Simulation summary

crystal  symmetry  case  theory  result
InNiF6  R-3  spins ferromagnetic  DFT (r2SCAN)  density of electronic states g(E) within roughly 0.4 eV on either side of the Fermi level 0.311 states/eV per atom; spin polarization ratio near the Fermi energy 98.66 %; maximum spin magnetic moment on a single atom 0.961 Bohr magnetons
HfZrTi<sub>2</sub>Pd<sub>2</sub>  #139  ordered, space group I4/mmm, 100% unlike pairs  DFT (PBEsol)  density of electronic states g(E) within roughly 0.4 eV on either side of the Fermi level 0.761 states/eV per atom
Ir<sub>2</sub>PtMn  #47  fixed Co<sub>2</sub>PtMn cell  hybrid DFT (HSE06)  density of electronic states g(E) within roughly 0.4 eV on either side of the Fermi level 0.695 states/eV per atom
Hf<sub>2</sub>Ir<sub>2</sub>Co<sub>2</sub>InGa  #115  ordered, space group P-4m2, 100% unlike pairs  DFT (r2SCAN)  density of electronic states g(E) within roughly 0.4 eV on either side of the Fermi level 0.278 states/eV per atom; spin polarization ratio near the Fermi energy 74.74 %; maximum spin magnetic moment on a single atom 1.284 Bohr magnetons
MoVSeTe<sub>3</sub>  #156  -  rVV10  density of electronic states g(E) within roughly 0.4 eV on either side of the Fermi level 0.427 states/eV per atom; spin polarization ratio near the Fermi energy -13.24 %; maximum spin magnetic moment on a single atom 0.916 Bohr magnetons
RuCo3Si8  Cmmm  at 8 GPa  r²SCAN+rVV10  density of electronic states g(E) within roughly 0.4 eV on either side of the Fermi level 0.364 states/eV per atom
Pt<sub>2</sub>GaSn  #43  -  DFT (r2SCAN)  density of electronic states g(E) within roughly 0.4 eV on either side of the Fermi level 0.332 states/eV per atom; arithmetic mean of the Voigt and Reuss shear moduli 41.08 GPa; Hill-averaged Young's modulus 112.2 GPa; Poisson's ratio (Hill) 0.365; v<sub>L</sub> (polycrystal) 3.858 km/s; v<sub>t</sub> (polycrystal) 1.777 km/s
Pt<sub>2</sub>Pd<sub>8</sub>MgInGe<sub>2</sub>  #139  +2.4% (001) biaxial strain  MS-B86bl  density of electronic states g(E) within roughly 0.4 eV on either side of the Fermi level 0.657 states/eV per atom